O_As near the Al2O3/As-terminated In0.5Ga0.5As(001) interface, 9.4 Å into the In0.5Ga0.5As from interface 2, the lower As-terminated (001) face of In0.5Ga0.5As against Al2O3, at a site bonded to 2 Ga + 2 In by HSE (remark: one site in one model; one charge is only metastable; this method missed its lab check) → vertical charge transition level above the In0.5Ga0.5As VBM (charge 0 → +1) 0.37 eV, Franck-Condon shift in the final state of the 0 → +1 charge transition 0.50 eV, ΔQ = (Σ m_i ΔR_i²)^½ between charge states +1 and 0 5.2 amu^½ Å